First-principles data

According to DFT-LDA, m-Hf₀.₅Zr₀.₅O₂ (space group P21/c) with substitutional La at 6.25% and Ga at 6.25% of cation sites plus charge-compensating vacancies at 3.12% of O sites (fully relaxed, single Hf₁₄Zr₁₄La₂Ga₂O₆₂ SQS) has a tr(ε^S)/3 (static, relative) of 21.2, a lowest principal static dielectric constant at constant strain of 17.6, an intermediate principal value of the clamped static dielectric tensor of 22.5 and a greatest principal value of the static relative permittivity tensor at zero strain change of 23.5.
At the HSE06 (relaxed in HSE06) + transition-state theory with r2SCAN prefactors level, interstitial H in a non-crystalline In-Sn-Zn mixed oxide (In:Sn:Zn = 3:1:2 by moles of metal) (145-atom model no. 4) (remark: a learned potential made the glass; the activation energy is too high, to judge by measurements) shows an activation energy of the defect's diffusivity at charge +1, 100 to 400 °C of 1.07 eV and a log10 of the diffusion pre-exponential factor D0 in cm²/s, charge state +1, 100 to 400 °C of -2.1.
At the DFT (r2SCAN) level, an H at an O vacancy site in amorphous In Zn oxide with In and Zn in the atomic ratio 1:3 (charge state 0, H bonded to Zn (1.62 Å) and In (1.98 Å), closest O 2.52 Å away from H) (remark: a learned potential made the glass) shows a Bader charge of H of -0.45 e.
According to r2SCAN-D4//PBE0-D3(BJ), the gas-phase reaction In(CH2tBu)Cl2 → InCl2 + CH2tBu (remark: not checked against measurements) has a BDE at 298 K of 231.4 kJ/mol.
At the r2SCAN + T-matrix and Boltzmann transport level, a Ta_Ga center in gallium arsenide (GaAs) (charge q = 0, 2S = 2, n_def = 1×10²⁰ cm⁻³) (remark: this method missed its lab check; leaves out scattering by the defect's spin or reorientation) shows a mode-averaged phonon-defect scattering rate at 0.5 THz with only the interatomic force constants (IFCs) perturbed of 0.024 ns⁻¹, a mode-averaged phonon-defect scattering rate at 1 THz with only the interatomic force constants (IFCs) perturbed of 0.46 ns⁻¹, a mode-averaged phonon-defect scattering rate at 1.5 THz with only the interatomic force constants (IFCs) perturbed of 3.6 ns⁻¹, a mode-averaged phonon-defect scattering rate at 2 THz with only the interatomic force constants (IFCs) perturbed of 23 ns⁻¹, a mode-averaged phonon-defect scattering rate at 3 THz with only the interatomic force constants (IFCs) perturbed of 17 ns⁻¹ and a mode-averaged phonon-defect scattering rate at 4 THz with only the interatomic force constants (IFCs) perturbed of 2.7 ns⁻¹.
At the B3LYP-D4/C-PCM with 12 explicit outer waters level, aqueous [Sc(C3H2O4)(H2O)4]⁺ (octahedral, singlet, ligand bound by 2 carboxyl O; ligand, in any protonation state: malonate) shows a dav(Sc–O_carboxyl) of 2.078 Å, an average Sc–OH₂ bond length of 2.135 Å, a number of H-bonds donated to outer-shell waters of 8 and a nHB accepted from outer-shell waters of 3.
According to DFT (r2SCAN), Si-site S at the Σ11 symmetric tilt grain boundary with (113) boundary plane and [11̄0] tilt axis in fluorite CoSi₂ (Γ = 1/0.94 atoms/nm²) (remark: not checked against measurements) has a min E_seg vs. substitutional solute in bulk CoSi₂ (E_seg < 0: segregation favored) of -0.36 eV.
At the DFT (PBEsol) level, one adsorbed Ru atom on an Au(111) substrate (remark: the same calculation in r2SCAN+rVV10 missed its lab check on metal adatoms) shows a ΔE_ads from the free atom (negative = exothermic) of -3.746 eV.
At the r2SCAN on PBEsol geometries level, randomly placed H atoms on C sites in WC [P-6m2] (2.9 per 100 lattice sites, or 6% of the C sites) shows a density of states at the Fermi level of 0.23 states/(eV atom).
At the r2SCAN+rVV10 level, wurtzite GaN co-doped with Zn (8.33% of cation sites) and Sn (8.33% of cation sites) (fully relaxed, single Ga₄₀Zn₄Sn₄N₄₈ SQS) shows a ρ of 6.233 g/cm³, an effective polar phonon frequency perpendicular to the c axis of 533 cm^-1 and an effective polar phonon frequency parallel to c of 502 cm^-1.
According to r2SCAN-D4/SMD//B3LYP-D4, the aqueous cleavage of the Si-O bond of Si(OH)3-OC2H5 (a cluster model of deposited SiO2) by acid hydrolysis with H3O⁺ (3 further explicit waters, etchant at 1 mol/L, associative path) (remark: this method missed its lab check; probably too high, as the hydronium must stay beside the bond) has a Gibbs free energy of the reactant complex relative to the separated reactants at 25 °C of 23.0 kJ/mol, a ΔG_TS1 referenced to the separate reactants (Si–O bond making and H transfer, T = 25 °C) of 63.5 kJ/mol, a ΔG(INT) vs. separated reactants (adduct, 25 °C) of 57.5 kJ/mol, a G(TS2) − G(separated reactants) for Si–O bond breaking with H transfer at 25 °C of 60.9 kJ/mol and a Gibbs free energy of the product complex relative to the separated reactants at 25 °C of 19.9 kJ/mol.
According to B2GP-PLYP-D3(BJ)//ωB97X-D3(BJ), gaseous W(NH2)3 (name: triamidotungsten) (remark: not checked against measurements) has an IP_vert of 7.28 eV.
According to harmonic transition-state theory on r2SCAN+rVV10//rev-vdW-DF2, the splitting of surface-bound SiCl₂I into surface-bound SiCl₂ and one iodine adatom on the silicon/titanium-terminated (131) face of C54 TiSi₂ (a-axis shortest, c-axis longest) (remark: the same calculation in rev-vdW-DF2 missed its lab check on barriers) has a log10(kf/s⁻¹) at 200 °C of 6.4, a log10(kf/s⁻¹) at 300 °C of 7.5, a log10(kf/s⁻¹) at 400 °C of 8.2 and a log10 of the backward rate constant in site⁻¹ s⁻¹ at 300 °C and unit coverages of -2.5.
According to r2SCAN on r2SCAN+rVV10 geometries, a Cl atom (in ClSi; bonded to Si) of reacted Si2Cl6 (split into ClSi (on W), Cl2Si (on W) and 3 × Cl (on W)) on clean W(110) (adsorbate coverage of 0.88 per nm²) (remark: other products may be lower) has an atoms-in-molecules (AIM) charge on Cl in the ground state of -0.75 e, a QTAIM charge of Cl in the presence of the core hole, including the hole's charge of -0.07 e and a screening electrons gained by the adsorbate with the core hole (Bader count, which overstates charge transfer) of 0.94.
At the hybrid DFT (HSE06) level, the N_O–Hᵢ pair in sinoite (disilicon dinitride oxide) (charge -1, spin 1/2, about Cs symmetry, nucleus: Si with 1 O at 1.63 Å and 3 N at 1.71 to 1.73 Å, 3.02 Å from the atom with the most spin, mean of 2 alike) (remark: this charge is never the stable one; the isotropic part lacks core polarization) shows a ²⁹Si a_iso of -52.3 MHz and a ²⁹Si anisotropic hyperfine parameter b (with A∥ = a + 2b) of -2.28 MHz.
According to optB88-vdW//rev-vdW-DF2, AlF₃* → AlF₂* + F* on Mo(321) (remark: the same calculation in rev-vdW-DF2 missed its lab check) has an activation barrier relative to the adsorbed reactant of 0.36 eV and a transition-state energy referenced to the vapour-phase reactant of -2.29 eV.
At the PBEsol on rescaled r2SCAN geometries level, a free-standing 0.67 nm thick (010) film of NiSi [Pnma] (4 atomic layers, 300 K, current along [100]) (remark: not checked against measurements) shows a ballistic Landauer conductance per unit width at μ − EF = -0.2 eV of 5.22 G₀/nm, a ballistic Landauer conductance per unit width at μ − EF = -0.1 eV of 5.84 G₀/nm, a ballistic Landauer conductance per unit width at μ − EF = +0.1 eV of 5.51 G₀/nm and a ballistic Landauer conductance per unit width at μ − EF = +0.2 eV of 4.91 G₀/nm.
At the ωB97M-V/C-PCM//B3LYP-D4 level, the aqueous cleavage of the Ga-O bond of [Ga(OH)3-OSi(OH)3]⁻ (a cluster model of a silicate of Ga) by H2O2 (keeping its O-O bond) (3 further explicit waters, etchant at 1 mol/L, a path on which the metal first binds the new group) (remark: this method missed its lab check; includes the metal's uptake of water; the metal may hold too few waters; forms with a further bridge, which can be much lower, were left out) shows a Gibbs free energy of the reactant complex relative to the separated reactants at 25 °C of -10.3 kJ/mol, a ΔG_TS1 referenced to the separate reactants (Ga–O bond making and H transfer, T = 25 °C) of 56.4 kJ/mol, a Gibbs free energy of the first intermediate (bond intact, new non-water ligand on the metal) relative to the separated reactants at 25 °C of -5.0 kJ/mol, a ΔG(TS2, 2 H transfers) vs. separated reactants at 25 °C of 58.8 kJ/mol, a relative free energy of the bond-intact second intermediate bearing a new non-aqua ligand on the metal (25 °C, sum of isolated reactants set to zero) of 29.3 kJ/mol and a ΔG(TS3, Ga–O cleavage) vs. separated reactants at 25 °C of 32.2 kJ/mol.
According to DFT (r2SCAN), an ordered alloy with Sb on 1 of 16 Si sites in Si [Fd-3m] (neutral Si15Sb cell of symmetry F-43m, in shear on (111) along [11-2], other stresses relaxed) has a shear stress (true) at 1.4% applied shear strain of 0.51 GPa, a shear stress (true) at 3.5% applied shear strain of 1.21 GPa, a shear stress (true) at 7% applied shear strain of 2.08 GPa, a shear stress (true) at 10.5% applied shear strain of 2.97 GPa, a shear stress (true) at 14% applied shear strain of 4.09 GPa and a shear stress (true) at 17.5% applied shear strain of 5.23 GPa.
According to LAK ΔSCF on r2SCAN geometries, a Ga atom (neighbours O at 1.84, 1.86, 2.09 and 2.16 Å; H at 1.66 Å; nearest metal In at 3.03 Å; 1.66 Å from the defect) at an O vacancy holding one H (charge +1; as H on metal; the missing O was bonded to 2 In and 1 Ga; nearest metals Ga at 1.9 Å, In at 2.3 Å, In at 2.6 Å, Zn at 2.8 Å and In at 3.1 Å) in amorphous InGaZnO4 (cooled at 270 K/ps) (remark: not checked against measurements; a learned potential made the glass; without the cell's charged background, about 0.2 eV higher per unit of positive charge) has a Ga 2p chemical shift in binding energy, referenced to the average of all Ga sites in the defect-free film of 0.57 eV.
According to HISS + transition-state theory with a kT/h prefactor, an O vacancy near the interface of a SiO₂ layer on the polar faces of GaN (0.7 Å into the amorphous SiO2 from interface 1, the Ga face, (0001), of GaN against SiO2, total charge +1, reaction: H in the O vacancy → the vacancy + H on a nearby anion) (remark: one path at one site in one model; not checked against measurements) has an order of magnitude, log10(k/s⁻¹), of the forward rate with zero-point vibrational energy correction at 125 °C of -18.0, an order of magnitude, log10(k/s⁻¹), of the forward rate with zero-point vibrational energy correction at 400 °C of -5.1, a common logarithm of the zero-point-corrected back-reaction rate in s⁻¹ at 125 °C of -8.4 and a common logarithm of the zero-point-corrected back-reaction rate in s⁻¹ at 400 °C of 0.5.
According to HSE06-D3(BJ)//r2SCAN+rVV10, the reaction N-H* + HfCp(OMe)3 → N-Hf(C5H5)(OMe)2* + MeOH (HfCp(OMe)3 = (cyclopentadienyl)trimethoxohafnium) at a full inhibitor layer of acetylacetone (enol) (bound by Hacac + NH2* → C5H7O2* + NH3; 3.4 per nm²) on amorphous Si3N4 with 4.3 NH2 and 4.3 NH per nm² (1.16 nm² cell) (remark: not checked against measurements; from a constrained structure, not a true saddle; its edge-sharing tetrahedra may be unusually reactive; one patch of a glass that a learned potential made; the slab has a lower form) has an energy of the transition state with respect to the separated reactants of 3.89 eV, an activation barrier from the adsorbed state of 4.77 eV and a shift of the transition-state energy by the inhibitor, inhibited less uninhibited surface, each at its best site of 4.53 eV.
At the r2SCAN+rVV10 level, the reaction OH* + Hacac → acac* + H2O (Hacac = acetylacetone (enol)) on methyl-functionalized amorphous SiO₂ (model of SiOCH) with 2.8 Si-CH₃/nm² and 1.4 OH/nm² (simulation cell cross-section 1.45 nm²) (remark: one patch of a glass that a learned potential made; the slab may have a lower form) shows a product-state length of the newly formed Si–O bond of 1.63 Å.
At the PBEsol + Boltzmann transport with a constant relaxation time level, Ag1 P1 Pt5 [#123] (r2SCAN-optimized geometry) (remark: the same calculation in r2SCAN missed its lab check on Hall coefficients for a constant mean free path; the lattice has imaginary phonons at 295 K in one or more functionals; the mean Hall coefficient's sign depends on the scattering that is assumed) shows an ordinary Hall coefficient R0 at 295 K in a weak field parallel to a (negative for electron-like carriers) of 0.281 ×10⁻¹⁰ m³/C, a RH (ordinary, B → 0, B ∥ c, T = 295 K, negative if electron-like) of -1.03 ×10⁻¹⁰ m³/C and an ordinary RH at 295 K (low-field limit, directional average, negative if electron-like) of -0.156 ×10⁻¹⁰ m³/C.
At the r2SCAN with HSE06 band edges level, a Se_O center in α-alumina [#167] (remark: the host's gap may be too narrow) shows a trap level Et − Ev (0/+) of 2.54 eV and a donor ionization energy (0/+) of 5.57 eV.
At the PBEsol ΔSCF on r2SCAN geometries level, the N_O–Hᵢ pair in anatase titanium dioxide (charge 0, atom: O with 3 Ti at 1.89 to 2.01 Å, 3.0 Å from the defect) (remark: such values missed their lab check) shows an O 1s core-level shift relative to the perfect crystal of 0.09 eV.
At the PBE0-D3(BJ) on r2SCAN+rVV10 geometries level, one Ne atom in amorphous organosilicate dielectric (SiCOH) averaging 0.67 methyl groups per silicon atom (simulated as Si₂₇C₁₈O₄₅H₅₄) (deepest energy well in a single cell, centered 2.35 Å from the closest atom of the undisturbed matrix, with a closest contact of 2.49 Å between Ne and H) (remark: not checked against measurements; the glass is a bond-switching model) shows a dissolution energy (referenced to the free gas, negative if favorable) of -0.03 eV.
At the LAK on r2SCAN geometries level, an O atom (bonded to 1 In, 1 Ga and 1 Zn; 3.21 Å from the defect) at an O vacancy (charge 0; the missing O was bonded to 2 Ga and 1 Zn; nearest metals Ga at 1.4 Å, Ga at 1.6 Å, Zn at 1.7 Å, Ga at 3.1 Å and Ga at 3.5 Å) in amorphous In-Ga-Zn oxide (In:Ga:Zn = 1:1:4) (remark: such values missed their lab check; a learned potential made the glass) shows a ¹⁷O quadrupole coupling constant (C_Q) of 4.88 MHz.
According to DFT (PBEsol), GaN (wurtzite), Gd content 33.3% of cation sites ((0001) film, εxx = εyy = +1%, single SQS cell (Ga₃₂Gd₁₆N₄₈)) (remark: not checked against measurements) has a static dielectric tensor component ε11 = ε22 at constant strain (3 ∥ c) of 12.77 and a clamped static relative permittivity along the c axis of 16.65.
At the r2SCAN on r2SCAN+rVV10 geometries level, the 180° domain boundary on (112̄0) in wurtzite Al₀.₇₉₂Sc₀.₂₀₈N (armchair inversion domain wall, one random 240-site supercell) (remark: not checked against measurements) shows a domain wall energy of 247 mJ/m² and an average domain wall migration barrier per unit area for a one-step advance of a flat wall of 221 mJ/m².
At the scalar-relativistic ωB97M-V level, a pair of neutral In and Te atoms in vacuum (zero of energy at infinitely separated atoms, lowest electronic state obtained) (remark: not checked against measurements) shows an interaction potential at an internuclear distance of 0.8 Å of 727.4 eV, an interaction potential at an internuclear distance of 0.9 Å of 465.3 eV, an interaction potential at an internuclear distance of 1 Å of 295.1 eV, an interaction potential at an internuclear distance of 1.1 Å of 187.5 eV, an interaction potential at an internuclear distance of 1.2 Å of 120.2 eV and an interaction potential at an internuclear distance of 1.3 Å of 78.00 eV.
According to r2SCAN+rVV10, initially unpassivated copper (110) surface with oxygen adsorbed to an areal density of 1.4 atoms/nm² (0.72 nm^2 surface supercell) (remark: from a provisional projection) has a bond-averaged O-Cu ICOHP for added O atoms with Cu coordination number 3 of -2.33 eV and an ICOBI bond index of the O–Cu bonds, averaged over added O with Cu coordination number 3 of 0.29.